{"formula": "melt-quenched amorphous HfO2-La2O3-SrO (molar ratio 69.9:20.5:9.6)", "xc": "r²SCAN", "remark": "a learned potential made the glass", "static dielectric constant": 20.956}